First-principles data

Lanthanum diffusion via vacancies in AlIr (Pm3̄m) (occupying the Al lattice site, associated with a missing Al atom) was studied in r²SCAN (remark: not checked against measurements; the ideal crystal is unstable in this method), where its Eb(solute–vacancy), with Eb > 0 for attraction equals 0.31 eV.
The etch step (*N)3Si(OH) + H2O(g) → (*N)2Si(OH)2 + *NH (H2O breaking the Si-N back bond, with a neighbouring group of the surface as the proton's relay) on amorphous Si3N4 with 4.3 NH2 and 4.3 NH per nm² (at the Si that starts bonded to O at 1.65, N at 1.73, N at 1.78 and N at 1.79 Å, whose 1.73 Å bond breaks, 1.16 nm² cell) was studied in transition-state theory on RPBE//r2SCAN+rVV10 (remark: r2SCAN+rVV10 missed its lab check on barriers; a lower path may exist; its edge-sharing tetrahedra may be unusually reactive; one patch of a glass that a learned potential made; one site of one small amorphous model; the surface is metastable, as it has a lower form), where its log10(r/s⁻¹) for barrier crossing per vacant site from the gas at 1 Torr and 250 °C equals -16.7, its log10(r/s⁻¹) for barrier crossing per vacant site from the gas at 1 Torr and 600 °C equals -9.8, its log₁₀ of the surface reaction rate constant k (s⁻¹) from the adsorbed state at 25 °C equals -22.4 and its log₁₀ of the surface reaction rate constant k (s⁻¹) from the adsorbed state at 250 °C equals -7.7.
Within optB88-vdW//rev-vdW-DF2, the reaction Al(Me-amd)(C2H5)2* → Al(Me-amd)(C2H5)* + C2H5* on Al-terminated NiAl(100) (Me-amd: N,N'-dimethylacetamidinate) (remark: the same calculation in rev-vdW-DF2 missed its lab check) is found to have an ETS − E(gas-phase reactant) of -2.78 eV.
Within HSE06, Cr on Al's site in zinc-blende AlAs (F-43m) (in its lowest form at each charge) (remark: not checked against measurements) is found to have an elastic dipole P at charge +1, Fermi level at the valence band maximum, with Pij = P δij (positive for expansion of the host) of 0.2 eV.
planar-constrained hexagonal h-Al₀.₇₅Sc₀.₂₅N doped with Si on 6.25% of cation sites and charge-balanced by 2.08% cation vacancies (on a wurtzite-phase (0001) template at -3% epitaxial strain, single quasirandom Al₃₂Sc₁₂Si₃N₄₈ supercell) was studied in r2SCAN+rVV10, where its average Bader charge of Al equals 2.51 e, its average Bader charge of Sc equals 1.85 e, its average Bader charge of Si equals 3.16 e and its average Bader charge of N equals -2.33 e.
Within HSE06, the Mg_Al-Si_Al associate in α-alumina (R3̄c) (charge +1, spin 1/2, about C1 symmetry, nucleus: O with 4 Al at 1.88 to 2.04 Å, 2.47 Å from the atom with the most spin) is found to have a ¹⁷O isotropic hyperfine coupling constant of -21.4 MHz, an anisotropic part b of the ¹⁷O hyperfine interaction (A∥ = a_iso + 2b) of -29.2 MHz, a ¹⁷O quadrupole coupling constant of -1.32 MHz, a quadrupole asymmetry parameter of 0.80, a Voronoi spin population of the atom of 0.169 electrons and an integrated s spin density inside the atomic PAW sphere of 0.004 electrons.
Within r2SCAN+rVV10, an IrAl(110)/Pca2_1-ZrO₂(001)/IrAl(110) heterostructure under short-circuit boundary conditions (8 cation planes thick, CsCl-type IrAl strained to fit the film, abrupt single-domain model, polarization counted from cubic fluorite, polarized from bottom to top, with one O moved from the film's outermost layer into the electrode at the top interface, one per 80 Å², neutral cell, planes counted from the interface that the polarization points away from) (remark: not checked against measurements) is found to have an out-of-plane polar cation–anion displacement δz in cation plane 2 of 0.28 Å, an out-of-plane polar cation–anion displacement δz in cation plane 3 of 0.29 Å, an out-of-plane polar cation–anion displacement δz in cation plane 4 of 0.30 Å, an out-of-plane polar cation–anion displacement δz in cation plane 5 of 0.30 Å, an out-of-plane polar cation–anion displacement δz in cation plane 6 of 0.31 Å and an out-of-plane polar cation–anion displacement δz in cation plane 7 of 0.32 Å.
An ordered alloy with In substituting for 1 of 4 Ga atoms in gallium nitride (GaN) (P6₃mc) (B4 (wurtzite) lattice, electrically neutral P3m1 cell of Ga₃InN₄, layered ordering with all-In (0001) planes, [1̄21̄0] shear deformation on (101̄0), all other stresses held at zero) was studied in r²SCAN, where its true shear stress τ at γ = 21% equals 15.0 GPa, its true shear stress τ at γ = 24.5% equals 15.8 GPa, its true shear stress τ at γ = 28% equals 15.8 GPa, its true shear stress τ at γ = 29.8% equals 15.6 GPa and its true shear stress τ at γ = 31.5% equals 15.1 GPa.
CH₃CHCH₂* → CH₃CHCH* + H* on Si-terminated CoSi₂(111) with 16.1 Si/nm² preadsorbed (slab cell with a surface area of 1.12 nm²) was studied in optB88-vdW//rev-vdW-DF2 (remark: the same calculation in rev-vdW-DF2 missed its lab check on clean surfaces' barriers; the barrier may be too high, as the path starts above the reactants' lowest state), where its activation barrier relative to the adsorbed reactant equals 1.69 eV, its activation barrier for the back reaction starting from separately adsorbed products equals 1.43 eV, its ETS − E(gas-phase reactant) equals 0.45 eV and its change in transition-state energy from the clean surface, with both energies relative to the gas equals 0.33 eV.
interstitial Ge in amorphous Ta₄₀W₃₅Si₂₅ (relaxed from the largest voids, site-averaged) was studied in r²SCAN (remark: a learned potential made the glass), where its Bader partial charge of germanium at the transition state of the lowest-activation-energy hop equals -0.86 e, its Bader volume of Ge at the saddle point of the lowest-barrier hop equals 16.6 Å3, its magnetic moment of Ge at the saddle point of the lowest-barrier hop equals 0 μB and its first-neighbor distance of Ge at the saddle of the hop with the lowest activation energy equals 2.38 Å.
One impact of a neutral 25 eV He atom on (2×1)-reconstructed silicon (100) surface with one bromine atom bonded to each dimer atom (normal incidence, aimed 0.1 Å from the highest Si atom, on a line passing 0.77 Å from an Br 2.1 Å above the top and 0.10 Å from an Si at the top, slab at 0 K, depths below the host's highest atom, negative above it) was studied in r2SCAN molecular dynamics (remark: one trajectory, not a mean), where its projectile KE after 11.2 fs equals 20.06 eV, its projectile KE after 13.3 fs equals 18.89 eV, its projectile KE after 35.7 fs equals 16.05 eV, its projectile KE after 57.4 fs equals 16.64 eV, its projectile KE after 82.3 fs equals 15.57 eV and its projectile KE after 103.3 fs equals 16.88 eV.
a short-circuited metal-insulator-metal stack (metal: Mo(110), insulator: wurtzite Al₀.₆₇Sc₀.₃₃N(0001)) (8 cation planes thick, ordered alloy with zigzag chains of the rarer cation, bcc Mo strained to fit the film, abrupt single-domain model, with 1 N removed and 1 O added for each outermost cation at its top interface) was studied in PBEsol with a finer k-mesh on r2SCAN+rVV10 geometries (remark: not checked against measurements), where its Eup − E_down per unit area equals -0.91 J/m².
Within HSE06, Ca on Al's site next to Mg on Al's site in wurtzite AlN (P63mc) (charge 0, spin 1, about Cs symmetry, nucleus: Al with 4 N at 1.86 to 1.94 Å, 1.94 Å from the atom with the most spin) (remark: the ground state is unsure; the isotropic part lacks core polarization) is found to have an a_iso(²⁷Al) of -10.8 MHz and an axial part b of the aluminum-27 hyperfine interaction (A∥ = A_iso + 2b) of 0.48 MHz.
Within r2SCAN+rVV10//rev-vdW-DF2, the reaction TiI4(g) + 4/3 NH3(g) → TiN(s) + 1/6 N2(g) + 4 HI(g) (remark: this method missed its lab check, putting depositions too far uphill) is found to have a ΔE_elec of reaction of 2.03 eV, a reaction Gibbs energy at 200 °C with all gaseous species at partial pressures of 1 bar of 0.51 eV, a reaction Gibbs energy at 300 °C with all gaseous species at partial pressures of 1 bar of 0.30 eV and a reaction Gibbs energy at 400 °C with all gaseous species at partial pressures of 1 bar of 0.09 eV.
gaseous Pt(OH)(Me-amd) (name: (N,N'-dimethylacetamidinato)(hydroxo)platinum) was studied in ωB97M-V//ωB97X-D3(BJ), where its N 2p component of the MO emptied upon vertical ionization equals 61 %, its Pt 5d component of the MO emptied upon vertical ionization equals 27 %, its H 1s component of the MO emptied upon vertical ionization equals 7 % and its r.m.s. radius of the orbital that loses an electron on vertical ionisation equals 1.8 Å.
The F_O-Lu_Hf associate in monoclinic hafnium oxide (oxygen site having 3 hafnium neighbours, mean distance 2.08 Å, excess of spin-up over spin-down worth 0 μB at charge 0 and 1 μB at charge -1) was studied in r²SCAN (remark: depends on the cell's size; one charge would lose its carrier to a band), where its mass-weighted atomic displacement between the relaxed 0 and -1 charge states equals 1.98 amu^½ Å and its largest atom displacement on changing charge state, 0/-1 equals 0.17 Å.
An O atom (bonded to 2 In and 2 Zn; to 3 In and 1 Zn without the defect; 3.35 Å from the defect) at an O vacancy with one H 3.7 Å away (charge +1; as H on metal; the missing O was bonded to 3 In and 1 Zn; the metals nearest to the vacant site are Zn at 1.6 Å, In at 2.1 Å, In at 2.6 Å, Zn at 3.0 Å and In at 3.0 Å) in amorphous mixed oxide of indium, gallium and zinc in the atomic proportions 5:1:3 was studied in r²SCAN (remark: such values missed their lab check; a learned potential made the glass), where its nuclear quadrupole coupling constant C_Q of ¹⁷O equals 4.72 MHz and its η (EFG) equals 0.48.
Within HSE06 on r2SCAN geometries, an O atom (bonded to 3 In and 1 Zn; 2.91 Å from the defect) at an O vacancy holding two H (charge 0; as two H on metals; the missing O was bonded to 1 In and 2 Zn; nearest metals Zn at 1.9 Å, In at 2.1 Å, Zn at 2.1 Å, Zn at 2.8 Å and Zn at 3.0 Å) in amorphous In-Ga-Zn oxide (In:Ga:Zn = 5:1:6) (remark: such values missed their lab check; a learned potential made the glass; includes a lasting rearrangement of the glass) is found to have a nuclear quadrupole coupling constant C_Q of ¹⁷O of 1.44 MHz.
Within rev-vdW-DF2, atomic H on the Si/Ti-terminated C54-TiSi2(131) surface (a < b < c axes, 1.4 H atoms/nm² coverage, lowest-energy site) is found to have a lowest of three vibrational eigenfrequencies with only the H atom free to move of 485 cm^-1, a H vibrational frequency (second highest of three modes, frozen lattice) of 1031 cm^-1 and a H local vibrational mode (LVM) frequency, highest of three, host frozen of 1154 cm^-1.
An O atom (neighbours Ga at 1.88 Å (which has 4 O), Ga at 1.92 Å (3 O), Ga at 1.96 Å (5 O); 5.45 Å from the defect) at an O vacancy holding one H (charge 0; as H on metal; the missing O was bonded to 1 In and 2 Ga; nearest metals Ga at 1.8 Å, Ga at 2.2 Å, In at 2.4 Å, In at 3.2 Å and In at 3.7 Å) in amorphous InGaZnO₄ generated with a cooling rate of 3 K/ps was studied in LAK on r2SCAN geometries (remark: not checked against measurements; a learned potential made the glass; it may ionize in a larger cell; this form is never the stable one in HSE06), where its one-third of the trace of the ¹⁷O hyperfine tensor equals -94.0 MHz, its principal ¹⁷O hyperfine coupling constant of smallest magnitude equals -84.0 MHz, its oxygen-17 principal hyperfine parameter A of intermediate magnitude equals -84.0 MHz and its principal value of A(¹⁷O) with the largest magnitude equals -116 MHz.
gaseous ScOF (name: fluorooxoscandium) was studied in binary-encounter-Bethe (BEB) theory on Hartree-Fock orbitals with an ωB97M-V threshold (remark: not checked against measurements), where its electron-impact ionisation rate coefficient for Maxwellian electrons at kT = 2 eV equals 1.6e-16 m³/s, its electron-impact ionisation rate coefficient for Maxwellian electrons at kT = 3 eV equals 1.3e-15 m³/s and its electron-impact ionisation rate coefficient for Maxwellian electrons at kT = 5 eV equals 8.3e-15 m³/s.
A Hf atom (bonded to 6 O at 2.04 to 2.23 Å; 4.7 Å into the amorphous HfO2 from the SiO2/HfO2 interface nearest the channel's lower face) in a stack of La-doped HfO2/SiO2 on Si(001) was studied in HSE06 (remark: one small model of the interface), where its IAO partial charge on Hf in the ground state equals 1.59 e.
Within r2SCAN ΔSCF on r2SCAN+rVV10 geometries, an O atom (in a molecule with no bond to the surface; bonded to C; accepting 2 H bonds from O) of intact adsorbed HCHO on a-SiO₂ (4.1 OH/nm²) (surface concentration Γ = 0.69 nm⁻²) (remark: its lab check passed, but had no case like this; one small patch, and a learned potential made the glass; the surface is metastable, as it has a lower form; at best metastable, as a reacted form is lower; less sure, as electrons probably drifted into a level that the hole pulls down) is found to have an O 1s binding energy (referenced to the vacuum level of the adsorbate-free surface, calibrated to one measured line) of 539.59 eV, an O 1s binding energy shift relative to the substrate peak of 1.39 eV and a final-state (screening) contribution to the O 1s binding energy shift from the substrate line of 0.19 eV.
GaN in the flat-layer P6_3/mmc-type hexagonal structure (planarity imposed), with Zn on 8.33% and Ti on 8.33% of cation sites (on a wurtzite-phase (0001) template at -2% epitaxial strain, single quasirandom Ga₄₀Zn₄Ti₄N₄₈ supercell) was studied in LDA (remark: not checked against measurements), where its energy relative to the wurtzite film equals 577.3 meV per formula unit.
Within r2SCAN+rVV10, the band of the rock of CH3 bonded to N (the 3rd highest in wavenumber of 4 such; one mode per cell) at the reacting site before the step NMe2* + H* → HNMe2 (earlier: HNMe2 dissociates at a bond to H) on clean Mo(110) (1.1 nm² per periodic cell) (remark: not checked against measurements) is found to have an IIR per cell (E ⊥ surface) of 0.0 km/mol.
Within ωB97X-D3(BJ), the gas-phase oxidative addition Pt(CH3)2(cod) + GeH4 → PtH(GeH3)(CH3)2(cod) (cod: 1,5-cyclooctadiene) (remark: the path may end in a higher isomer of the product) is found to have a partial charge on the product's platinum atom (Hirshfeld scheme) of 0.42 e.
Within B3LYP-D4/C-PCM, the intermediate in the aqueous cleavage of the Si-O bond of Si(OH)3-OH by OH⁻ (6 further explicit waters, etchant at 1 mol/L, associative path; at this point: adduct) is found to have a r(Si–O_leaving) of 1.780 Å.
a free-standing (-111) film of 6 cation layers cut from monoclinic (P21/c) Hf0.5Zr0.5O2 (Hf and Zr in alternate planes, bare, doped with 1 Y for Hf and 1 interstitial H per 44 Å² cell, dopants in the outermost cation layer) was studied in LDA on r2SCAN+rVV10 geometries (remark: the same calculation in r2SCAN+rVV10 missed its lab check), where its ΔE_seg of Y from the middle of the slab (favorable if < 0) equals -1.550 eV per Y.
Within r²SCAN, W5Si3 (I4/mcm) (W5Si3-type structure, in tension along [100], other stresses relaxed) is found to have a transverse strain perpendicular to the loading direction and to [010] at 1% tensile strain of -0.2 %, a transverse strain perpendicular to the loading direction and to [010] at 2.5% tensile strain of -0.6 %, a transverse strain perpendicular to the loading direction and to [010] at 5% tensile strain of -1.3 %, a transverse strain perpendicular to the loading direction and to [010] at 7.5% tensile strain of -1.9 %, a transverse strain perpendicular to the loading direction and to [010] at 10% tensile strain of -2.4 % and a transverse strain perpendicular to the loading direction and to [010] at 12.5% tensile strain of -2.9 %.
Hf migration by the vacancy mechanism in Ni2Si (Pnma) (on Ni's site, paired with a vacancy of Ni, axes b < a < c) was studied in optB86b-vdW on r2SCAN geometries (remark: the same calculation in r2SCAN missed its lab check), where its activation energy of diffusion at a fixed vacancy concentration equals 1.46 eV.
Within r²SCAN, an α-In2Se3-type monolayer of AlInSeTe2 (Te-Al-Se-In-Te from the bottom) (relaxed from a polar start, fourfold metal below and sixfold above) (remark: not checked against measurements) is found to have a unit-cell parameter of 4.185 Å, a distance between the top and bottom atomic planes of 6.68 Å, a height of the middle anion above the metals' mean of 0.319 Å, a vertical 2D polarization (up is positive) of -9.8 pC/m and an electric potential of the vacuum above relative to the vacuum below of -1.107 V.
Si2Cl6 adsorbed on Si-terminated Mo3Si(110) precovered with 7.4 Cl per nm² (1.35 nm² cell) was studied in optB88-vdW//rev-vdW-DF2 (remark: the same calculation in rev-vdW-DF2 missed its lab check on clean surfaces), where its adsorption energy ΔE_ads (exothermic negative) equals -0.65 eV.